Computed values

HSE06-D3//r2SCAN+rVV10 predicts that acetone adsorbed on dried amorphous SiO2, with strained, exposed Si and 1.4 free OH per nm² (coverage 0.69 per nm², reacted: its O on 1 Si, 1 of its C on 1 O, inserted into a surface bond, and in the surface 1 Si-O bond opened) (remark: the same calculation in r2SCAN+rVV10 missed its lab check; one small patch, and a learned potential made the glass; the surface is metastable, as it has a lower form; other products may be lower) has a reactive adsorption energy relative to the gas-phase molecule (negative = exothermic) of -2.29 eV.
LAK on r2SCAN geometries gives an O atom (of a hydroxyl; neighbours Ga at 1.93 Å (which has 4 O), In at 2.25 Å (5 O), Zn at 2.27 Å (4 O); H at 1.018 Å; 1.02 Å from the defect) at interstitial H (charge -1; as a hydroxyl; nearest metals Zn at 2.4 Å, Ga at 2.5 Å, In at 2.6 Å, In at 2.7 Å and Zn at 3.0 Å) in amorphous InGaZnO4 (cooled at 3 K/ps) (remark: such values missed their lab check; a learned potential made the glass; it may ionize in a larger cell; metals trap two of the electrons, and in HSE06 such forms are almost never as stable as charge +1; includes a lasting rearrangement of the glass) a C_Q(¹⁷O) of -4.60 MHz and an EFG asymmetry parameter η of 0.39.